Computed values

GeSc2Se2S2 (space group Imm2) by DFT-LDA (remark: doubtful: it includes the strain energy of another functional's geometry) => formation energy referenced to the I-4m2 phases of GeSc2Se4 and GeSc2S4 14.34 meV per atom